Crystal	Symmetry	System	Functional	Remark	net magnetic moment of the simulation cell (spin only) [Bohr magnetons]	Largest on-site spin moment [Bohr magnetons]
Cl6Hg3Se2Zr	P21/c	Ga dopant on a Hg site (site 1 of 2), 16.7% Ga doping	r²SCAN+D3(BJ)	-	1	0.261
H3ILiN	P21	neutral H vacancy (site 2 of 3), 48-atom host supercell	rVV10	-	1	0.286
GaIn7Se6Te2	P3m1	neutral antisite Ga on the Se sublattice (site 6 of 6), 48-atom host supercell	rVV10	doubtful: the moment doesn't fit the electron count, so bands are partly filled on this k-mesh	0.556	0.095
I10La6Os	P-1	neutral La vacancy (site 2 of 3), 34-atom host supercell	DFT-r2SCAN	-	1	0.072
PtSe4V	-	W dopant on a vanadium site in a sheet, 1 of 6 replaced	GAM	doubtful: the moment doesn't fit the electron count, so bands are partly filled on this k-mesh	5.133	1.476
cubic perovskite KO3Ta	-	Ir dopant on a Ta site, 1 of 7 replaced	DFT-PBEsol	-	1.999	0.985
BBr2O3RbZn2	R32	Se dopant on a Br site, 1 of 8 replaced	optPBE-vdW	-	1.004	0.500
CdZn3O4	P21	neutral Cd vacancy, 32-atom cell	r²SCAN+rVV10	doubtful: the moment doesn't fit the electron count, so bands are partly filled on this k-mesh	1.899	0.370
Na3NbSe4	I-43m	neutral antisite Nb on the Na sublattice, 32-atom host supercell	DFT-PBEsol	-	2	0.874
LiMnO5P	P-1	Ge dopant on a P site, 1 of 4 replaced	optPBE-vdW	-	1	2.505
scheelite LaNbO4	-	Re dopant on a Nb site, 1 of 8 replaced	vdW-DF2	-	2	1.239
Na2O4Pd3	Immm	Ga dopant on a Pd site (site 2 of 2), 1 of 12 replaced	GAM	doubtful: the moment doesn't fit the electron count, so bands are partly filled on this k-mesh	0.572	0.106